DFT results

When a surface W atom (bonded to 10 W, and to O of the adsorbate; 0.1 Å above the adsorbate-free surface's top heavy atom) beside intact adsorbed SiMe3(OMe) on uncovered (110) face of tungsten (coverage 0.88 per nm²) is calculated with r2SCAN+rVV10, the minimum W–W bond length is 2.75 Å, the largest bond length d(W–W) is 3.20 Å and the bond length between surface W and adsorbate O is 2.30 Å.